{"compound": "Si(100)-(2×1), with one H on each dimer atom", "system": "band of the wag of CH2 bonded to C and N (mixed with the umbrella of CH3 bonded to C; 3 modes per cell) at the reacting site after the step Si-H* + Hf(NEtMe)4 → Si-Hf(NEtMe)3* + HNEtMe, 1.2 nm² cell", "method": "rev-vdW-DF2", "remark": "not checked against measurements; the product may have lower forms", "IR intensity per cell with the field normal to the surface [km/mol]": 4.7}
{"compound": "amorphous SiO2 with 4.1 OH per nm²", "system": "band of the O-H stretch of hydrogen-bonded OH bonded to Si (the 3rd highest in wavenumber of 3 such; one mode per cell) at the reacting site before the step O-H* + HfCl4 → O-HfCl3* + HCl, 1.5 nm² cell", "method": "r2SCAN+rVV10", "remark": "not checked against measurements; one small patch, and a learned potential made the glass", "IR intensity per cell with the field normal to the surface [km/mol]": 31}
{"compound": "α-Al2O3(0001) (hydroxylated, bridging OH: 15.3 nm⁻²)", "system": "band of the bend of OH bonded to two Al (the 4th highest in wavenumber of 4 such; one mode per cell) at the reacting site after the step O-H* + O-HfCl3* → (O)2HfCl2* + HCl (earlier: HfCl4 binds at O-H and loses Cl as HCl), 1.4 nm² supercell", "method": "rev-vdW-DF2", "remark": "not checked against measurements; the product may have lower forms; less sure, as it couples to atoms that were held", "IR intensity per cell with the field normal to the surface [km/mol]": 2.9}
{"compound": "Ge(100)-(2×1) surface made up of H–Ge–Ge–OH dimers with all OH groups on one side of the row", "system": "band of the Ge-O stretch of O bonded to Ge and Hf (mixed with the Hf-O stretch of O bonded to Ge and Hf; one mode per cell) at the reacting site after the step O-H* + Hf(NEtMe)4 → O-Hf(NEtMe)3* + HNEtMe, 1.3 nm² supercell", "method": "rev-vdW-DF2", "remark": "not checked against measurements; the product may have lower forms", "IR intensity per cell with the field normal to the surface [km/mol]": 190}
{"compound": "β-Si3N4(0001) with 6.0 NH2/nm² and 6.0 NH/nm²", "system": "band of the antisymmetric C-H stretch of CH3 bonded to C (6 modes per cell) at the reacting site after the step N-H* + Hf(NEtMe)4 → N-Hf(NEtMe)3* + HNEtMe, 1.5 nm² supercell", "method": "DFT-PBEsol", "remark": "not checked against measurements; the product may have lower forms; rough, from few k-points", "in-plane IR intensity per cell (x + y) [km/mol]": 150}
{"compound": "clean Si0.75Ge0.25(001)-2×1", "system": "band of the bend of SiH bonded to Ge and two Si (2 modes per cell) at the reacting site after the step SiH2Cl2(g) → SiHCl2* + H* (at the two atoms of one dimer (bare Si and bare Si)), 2.4 nm² cell", "method": "rev-vdW-DF2", "remark": "not checked against measurements; the product may have lower forms", "IR intensity per cell with the field normal to the surface [km/mol]": 0.6}
{"compound": "hydroxylated monoclinic HfO2(-111) with terminal and bridging OH densities of 2.3 and 2.3 nm⁻² respectively", "system": "band of the O-H stretch of OH bonded to two Hf (one mode per cell) at the reacting site after the step OH* + EtSH → SEt* + H2O, 1.3 nm² supercell", "method": "rev-vdW-DF2", "remark": "not checked against measurements; the product may have lower forms", "IR intensity per cell with the field normal to the surface [km/mol]": 10}
{"compound": "clean GaN(0001)-2×2 with Ga adatoms", "system": "band of the O-H stretch of OH bonded to Ga (one mode per cell) at the reacting site after the step H2O(g) → OH* + H* (at an adatom and the nearest rest atom (bare Ga and bare Ga)), 1.0 nm² cell", "method": "r2SCAN+rVV10", "remark": "not checked against measurements; the product may have lower forms", "IR intensity per cell with the field normal to the surface [km/mol]": 0.7}
{"compound": "AlN(10-10), with one NH2 on each top Al and one H on each top N", "system": "band of the antisymmetric C-H stretch of CH3 bonded to N (the higher in wavenumber of 2 such; 3 modes per cell) at the reacting site after the step N-H* + Hf(NMe2)4 → N-Hf(NMe2)3* + HNMe2, 0.9 nm² cell", "method": "r2SCAN+rVV10", "remark": "not checked against measurements; noisy force constants; the product may have lower forms", "IR intensity per cell with the field normal to the surface [km/mol]": 27}
{"compound": "Ir(111), with a quarter layer of O in fcc hollows (2×2)", "system": "band of the antisymmetric Ir-O stretch of O bonded to three Ir (8 modes per cell), 1.0 nm² supercell", "method": "r2SCAN+rVV10", "remark": "not checked against measurements", "IR intensity per cell with the field normal to the surface [km/mol]": 0.0}
{"compound": "clean Si0.5Ge0.5(001)-2×1", "system": "band of the Si-H stretch of SiH bonded to Ge and two Si (one mode per cell) at the reacting site after the step AsH3(g) → AsH2* + H* (at the two atoms of one dimer (bare Si and bare Si)), 2.5 nm² supercell", "method": "r2SCAN+rVV10", "remark": "not checked against measurements; this method's intensities are noisy on Si and Ge, and weak ones by twofold or more; the product may have lower forms", "IR intensity per cell with the field normal to the surface [km/mol]": 13}
{"compound": "pristine Ru(0001) slab", "system": "band of the antisymmetric deformation of CH3 bonded to Ru and Si (mixed with the antisymmetric deformation of CH3 bonded to Si; the higher in wavenumber of 2 such; 2 modes per cell) at the reacting site before the step Cl* + SiMe3* → SiMe3Cl (earlier: SiMe3Cl dissociates at its bond to Cl), 1.0 nm² supercell", "method": "DFT-PBEsol", "remark": "not checked against measurements", "IR intensity per cell with the field normal to the surface [km/mol]": 0.6}
{"compound": "sphalerite-type ZnS(110) with a 2:1 mix of molecular and dissociated (SH + H) H2S, totaling one molecule per surface Zn", "system": "band of the torsion of SH bonded to Zn (mixed with the torsion of SH2 bonded to Zn; the lower in wavenumber of 2 such; one mode per cell), 1.2 nm² supercell", "method": "DFT-PBEsol", "remark": "not checked against measurements; rough, from few k-points", "in-plane IR intensity per cell (x + y) [km/mol]": 39}